Calculated properties

formula & symmetry & case & functional & remark & result \\
\hline
4H-SiC & P63mc & C on Si's site next to Mg on Si's site, 4H polytype, charge +1, spin 3/2, on the hexagonal site of Si and the quasi-cubic site of Si, about Cs symmetry, nucleus: Mg with 4 C at 2.13 to 2.24 Å, part of the defect, 3.02 Å from the atom with the most spin & PBEsol on HSE06 geometries & the sign means little, as η is near 1 & quadrupole coupling eQVzz/h of ²⁵Mg 5.47 MHz \\
(0001) slab in vacuum with 7 cation layers cleaved from bulk wurtzite AlN (space group P6_3mc) & - & 2 × 2, OH⁻ and H⁺ adsorbed on the positive and negative faces respectively, 3 of each per cell, 1 Y for Al per 33 Å² cell in the middle layers & PBEsol on r2SCAN+rVV10 geometries & not checked against measurements & solution energy (taking up rock-salt YN and giving off wurtzite AlN) 2.458 eV per Y \\
TiO$_{2}$ in the rutile structure with Dy on 1 of the Ti sites and F on 1 of the O sites in 16 formula units & - & lowest-energy configuration found, relaxed to zero stress, space group Cm & r2SCAN+rVV10 & not checked against measurements; the rutile cell can't hold a distortion that may lower it; 4f levels left out & calculated band gap 2.32 eV \\
O-deficient site (V_O) with added S close to the a-HfO$_{2}$/a-In$_{2}$O$_{3}$ interface & - & depth in a-HfO$_{2}$ = 0.0 Å, relative to interface 1 & TASK & one site in one model; a metastable level in HSE06; the glass itself may hold the carrier; the same calculation in HSE06 missed its lab check & transition level above valence band of amorphous In2O3 (+2/+1) 1.46 eV; transition level above valence band of amorphous In2O3 (+1/0) 0.68 eV \\
zincblende gallium arsenide & #216 & $\mathrm{C_{As}}$–$\mathrm{V_{As}}$, net magnetization 1 μB (q = +1), 0 μB (q = 0) & HISS & one charge is never the lowest (negative U); one vibration describes it poorly; from an extrapolated curve; such values missed their lab check & Huang Rhys factor (charge +1, from the geometry of charge 0) 85 \\
amorphous Ga-Zn oxide (Ga:Zn = 2:1) & - & Zn atom (bonded to 4 O; 2.98 Å from the defect) at interstitial H (charge -1; as a hydroxyl; nearest metals Ga at 2.4 Å, Ga at 2.6 Å, Ga at 2.9 Å, Zn at 3.0 Å and Ga at 3.1 Å) & r²SCAN & such values missed their lab check; a learned potential made the glass; metals trap two of the electrons & quadrupole coupling C_Q of ⁶⁷Zn 20.3 MHz; field-gradient asymmetry η 0.81 \\
bilayer of α-In2Se3-type Al2Te3 (fourfold side down) on α-In2Se3-type Al2Te3 (fourfold side up) in AcBbA CbBaC stacking & - & anion positions in capital letters, lowest atomic plane first & HSE06-D3(BJ) on r2SCAN+rVV10 geometries & not checked against measurements; sensitive to the layer spacing, which this method didn't relax & energy relative to AcBbA BaAcB stacking -6.67 meV per unit cell \\
gaseous NH2 & - & name: amino radical & binary-encounter-Bethe (BEB) theory on G0W0 levels//ωB97X-D3(BJ) & not checked against measurements & total electron-impact ionization cross section at 15 eV 0.236 Å²; total electron-impact ionization cross section at 20 eV 0.776 Å²; total electron-impact ionization cross section at 30 eV 1.63 Å²; total electron-impact ionization cross section at 50 eV 2.43 Å²; total electron-impact ionization cross section at 70 eV 2.65 Å²; total electron-impact ionization cross section at 100 eV 2.64 Å² \\
atomic Cl adsorbed on Si-terminated TaSi$_{2}$(10$\bar{1}$2) precovered with 11.8 Si per nm² & - & 1.53 nm² surface supercell & r2SCAN+rVV10//rev-vdW-DF2 & the same calculation in rev-vdW-DF2 missed its lab check on clean surfaces & adsorption energy (negative if bound) -3.80 eV; change in adsorption energy from the clean surface (positive if weaker) -0.08 eV \\
amorphous In-Ga-Zn oxide (In:Ga:Zn = 3:2:1) & - & O atom (bonded to 2 In, 1 Ga and 1 Zn; 3.05 Å from the defect) at an O vacancy holding one H (charge +1; as H on metal; the missing O was bonded to 1 In and 2 Ga; nearest metals Ga at 1.7 Å, Ga at 2.1 Å, In at 2.5 Å, Ga at 3.0 Å and Zn at 3.6 Å) & r²SCAN & not checked against measurements; a learned potential made the glass; without the cell's charged background, about 0.2 eV higher per unit of positive charge; with the core hole its sign may differ & initial-state O 1s binding-energy shift (relative to its element's mean in the defect-free film) -0.10 eV; initial-state O 1s binding-energy shift (relative to the same atom without the defect) -0.06 eV \\
amorphous In-Zn oxide (In:Zn = 1:2) & - & In atom (bonded to 5 O; to 6 O without the defect; 2.43 Å from the defect) at an O vacancy (charge +2; the missing O was bonded to 2 In and 2 Zn; nearest metals Zn at 2.1 Å, Zn at 2.3 Å, In at 2.4 Å, In at 2.4 Å and Zn at 2.8 Å) & HSE06 on r2SCAN geometries & such values missed their lab check, which had only other elements; a learned potential made the glass; includes a lasting rearrangement of the glass & quadrupole coupling C_Q of ¹¹⁵In 195 MHz \\
non-crystalline In–Ga–Zn oxide with [In]:[Ga]:[Zn] = 5:1:6 & - & O atom (bonded to 3 In and 1 Zn; 3.12 Å from the defect) at an O vacancy holding two H (charge +2; as one H on metal and a hydroxyl; the missing O was bonded to 4 Zn; nearest metals Zn at 1.9 Å, Zn at 1.9 Å, Zn at 2.0 Å, Zn at 2.0 Å and Ga at 3.6 Å) & HSE06 on r2SCAN geometries & such values missed their lab check; a learned potential made the glass; the sign means little, as η is near 1 & quadrupole coupling C_Q of ¹⁷O 2.11 MHz \\
reconstructed clean β-Si$_{3}$N$_{4}$(0001) & - & one impact of a neutral 35 eV Ar atom, normal incidence, aimed 0.1 Å from the highest Si atom, along a line passing 0.10 Å from Si 0.6 Å below the top and 1.66 Å from N at the top, slab at 0 K, depths measured down from the host's highest atom, negative above it & r2SCAN molecular dynamics & one trajectory, not a mean & gain in potential energy (at 50.3 fs) 21.91 eV; gain in potential energy (at 70.6 fs) 21.67 eV; gain in potential energy (at 90.8 fs) 18.68 eV; gain in potential energy (at 110 fs) 14.46 eV; gain in potential energy (at 151.1 fs) 11.65 eV; gain in potential energy (at 276.4 fs) 6.78 eV \\
amorphous In-Ga oxide (In:Ga = 2:1) & - & O atom (neighbours Ga at 1.94 Å (which has 5 O), Ga at 2.09 Å (5 O), In at 2.17 Å (6 O), In at 2.22 Å (5 O)), defect-free, quenched sample 1, 1 eV broadening, energy scale calibrated to ZnO's measured peak & LAK with a full core hole on r2SCAN geometries & such values missed their lab check; a learned potential made the glass & onset of the O K-edge absorption (where the cross-section reaches 0.25 Mb) 532.43 eV; centroid of the O K-edge absorption (over 528 to 548 eV) 538.70 eV; peak energy of the O K-edge absorption (1st of 3 peaks) 534.3 eV; peak energy of the O K-edge absorption (2nd of 3 peaks) 538.5 eV; peak energy of the O K-edge absorption (3rd of 3 peaks) 541.2 eV \\
rutile GeO2 & P42/mnm & Cu on Ge's site, net spin 3 μB at charge 0 and 2 μB at charge -1 & DD-r2SCAN & - & mass-weighted displacement ΔQ between the charge states (0/-1) 2.28 amu^½ Å; largest displacement of an atom between the charge states (0/-1) 0.19 Å \\
gaseous Mo(vtms)(CO)5 & - & name: pentacarbonyl(vinyltrimethylsilane)molybdenum & PBE0-D3(BJ)//ωB97X-D3(BJ) & not checked against measurements & vertical ionization energy 7.91 eV; adiabatic ionization energy 7.67 eV; adiabatic electron affinity (the anion is in loosely held pieces) 1.00 eV; anion vertical detachment energy (the anion is in loosely held pieces) 2.17 eV \\
single Sn atom adsorbed at a close-packed step of Au(100) & - & - & r2SCAN+rVV10 & this method missed its lab check on barriers & hopping barrier on the upper terrace 0.746 eV; hopping barrier along the step's foot 0.395 eV; barrier for descending the step by a hop, from its upper edge 0.917 eV; Ehrlich-Schwoebel barrier by a hop (descent saddle less terrace saddle) 0.164 eV; barrier for descending the step by exchange, from its upper edge 0.646 eV; Ehrlich-Schwoebel barrier by exchange (descent saddle less terrace saddle) -0.107 eV \\
RuTi & Pm-3m & dissolved Na, rich limits set by the pure elements or spontaneous vacancies, ignoring other compounds & PBEsol on r2SCAN geometries & the same calculation in r2SCAN missed its lab check; may not be converged with the cell's size; this route is in doubt & equilibrium activation energy of diffusion by Ti vacancies, from its most stable site (Ru-rich) 5.22 eV; equilibrium activation energy of diffusion by Ti vacancies, from its most stable site (Ti-rich) 7.63 eV \\
RhSi & Pnma & interstitial He, under 1 bar of He, if no compound forms & PBEsol on rescaled r2SCAN geometries & not checked against measurements & log10 of the solubility in He atoms per host atom (100 °C) -56.2; log10 of the solubility in He atoms per host atom (400 °C) -34.2; log10 of the solubility in He atoms per host atom (800 °C) -24.0 \\
Si(111), with one F on each top Si atom & - & etch step Cl2(g) → Cl (on a further Si) + Cl (on a further Si), with the surface's Si-Si and Si-Si parted, and Si-F formed (the first reaction of Cl2 near the Si-Si back bond of (*Si)SiF3; once the site has reacted with 2 F2), 1.15 nm² cell & HSE06-D3(BJ)//r2SCAN+rVV10 & r2SCAN+rVV10 missed its lab check on barriers; an adsorbed atom starts beneath the surface; another bond may react more easily & activation barrier (from the adsorbed state) 1.54 eV; transition-state energy (relative to the separated reactants) 1.34 eV; overall barrier (largest rise from any state to a later one) 1.54 eV \\
α-cristobalite SiO2(101) with 4.9 single silanols per nm² & - & reaction Y-O-H* + InMe3 → Y-O-InMe2* + CH4 (next cycle's ligand exchange; following O-H* + YCp3 → O-Y(C5H5)2* + CpH and then O-Y(C5H5)2* + H2O → O-Y(C5H5)(OH)* + CpH and then O-Y(C5H5)(OH)* + H2O → O-Y(OH)2* + CpH; the grafted Y is bonded to three O and one OH of the surface), 1.63 nm² cell & transition-state theory on r2SCAN+rVV10 & this method missed its lab check on barriers; a surface group had already gained or lost an atom, unlike in the equation; the reference surface relaxed to a lower form; the starting fragment isn't quite the equation's & log10 of the rate of crossing the barrier in s⁻¹ (from the gas at 1 Torr, per free site, 200 °C) 0.9; log10 of the rate of crossing the barrier in s⁻¹ (from the gas at 1 Torr, per free site, 300 °C) 0.7; log10 of the rate of crossing the barrier in s⁻¹ (from the gas at 1 Torr, per free site, 400 °C) 0.5; log10 of the rate constant of crossing the barrier in s⁻¹ (from the adsorbed state, 100 °C) -2.1; log10 of the rate constant of crossing the barrier in s⁻¹ (from the adsorbed state, 200 °C) 1.1; log10 of the rate constant of crossing the barrier in s⁻¹ (from the adsorbed state, 300 °C) 3.2 \\
molybdenum mononitride & #62 & V_Mo–He complex, 6 N and 4 Mo around the helium atom & PBEsol on rescaled r2SCAN geometries & not checked against measurements & binding energy of interstitial He to the vacancy (positive if they attract, without zero-point energy) 3.63 eV; binding energy of interstitial He to the vacancy (positive if they attract, with zero-point energy from r2SCAN) 3.68 eV \\
MoCl$_{5}$* dissociation to MoCl$_{4}$* + Cl* on H/Mo(321) with 10.8 H atoms/nm² & - & 1.11 nm² surface supercell & harmonic transition-state theory on r2SCAN+rVV10//rev-vdW-DF2 & the same calculation in rev-vdW-DF2 missed its lab check on clean surfaces' barriers; it may split as it lands; the saddle has no imaginary mode on a rigid slab; the layer rearranges into a higher form than its reference, and a lower one may exist; may be too fast, as any rise to the separated fragments isn't counted; further bonds break past the saddle & log10 of the forward rate constant in s⁻¹ (200 °C) 9.9; log10 of the forward rate constant in s⁻¹ (300 °C) 10.4; log10 of the forward rate constant in s⁻¹ (400 °C) 10.7 \\
sinoite (disilicon dinitride oxide) & - & $\mathrm{C_{N}}$, net magnetization 0 μB (q = +1), 1 μB (q = 0) & HSE & a lower electronic state was found; such energies were too low in their lab check & vertical emission energy if radiative (electron capture at charge +1) 5.70 eV; vertical photoionization energy (hole release from charge +1) 0.90 eV \\